Relaxed structures from a DFT study of the gas-phase ligand exchange WCl5 + GeH4 → WHCl4 + GeH3Cl

They can include metastable forms and fragments. Learned potentials proposed many of the starting structures.

The products' complex (5 Cl, 1 Ge, 4 H and 1 W atoms, doublet), relaxed in ωB97X-D3(BJ):
11
pbc="F F F"
W 0.897 1.244 0.565
Cl -0.426 0.249 -1.557
Cl 2.566 -0.263 0.122
Cl 1.205 2.788 -1.054
Cl -1.135 1.848 1.436
Cl 1.972 1.999 2.382
Ge -1.201 -1.653 -0.78
H -1.95 -2.241 -1.977
H 0.03 -2.459 -0.383
H 0.159 -0.239 0.868
H -2.118 -1.273 0.377
